formula  system  functional  remark  mean effective co-ordination number of samarium  average length of the bonds formed by samarium [Å]  mean net atomic charge of Sm from Bader analysis [e]  shortest interatomic distance d(Sm–Sm) [Å]  shortest Sm–V_O distance [Å]  avg. bond-vector change (far from dopants) [Å]
freestanding (001)-oriented monoclinic HfO$_{2}$ (P21/c) thin film with a thickness of 6 cation layers  (2×1) surface supercell, unpassivated, 2 Sm_Hf + 1 V_O per 53 Å², dopants in the central layers  r²SCAN+rVV10  not checked against measurements; the doped film is only metastable  6.4  2.327  2.15  6.00  1.95  0.10